DFT results

r²SCAN ΔSCF on r²SCAN+rVV10 geometries predicts that a C atom (in C4H8O; bonded to H, O and C, and to C of the surface) of reacted butanal (turned into C5H11O (with CH3 from the slab, on Si)) on α-cristobalite SiO2(101) surface with 2.4 OSi(CH3)3 and 2.4 OH groups per nm² (coverage 0.61 per nm²) (remark: its lab check passed, but had no case like this; one of several forms of this termination; other products may be lower) has a C 1s binding energy (referenced to the vacuum level of the adsorbate-free surface, calibrated to one measured line) of 291.09 eV.